Computed values

r2SCAN+rVV10 run on In_Ti defect at a head-to-tail 90° (101) domain wall in tetragonal PbTiO3, charge -1, defect at (0.5, 0.5, 0.5) of the non-polar parent's cell, one defect per 89 Å² of wall finished: d_min(In) at the lowest-energy domain-wall site = 2.08 angstrom, In Bader charge at the energetically favored wall site = 2.00 e, distance from In to its nearest bonded neighbor in the preferred domain = 2.06 angstrom, Q_B(In), lower-energy domain = 1.98 e
r2SCAN+rVV10 run on wurtzite AlN with In replacing Al at the 180° domain wall on (10-10), the zigzag inversion boundary IDB*, charge 0, one defect per 185 Å² of wall finished: d_min(In) at the lowest-energy domain-wall site = 2.09 angstrom, In Bader charge at the energetically favored wall site = 1.56 e, distance from In to its nearest bonded neighbor in the preferred domain = 2.09 angstrom, Q_B(In), lower-energy domain = 1.56 e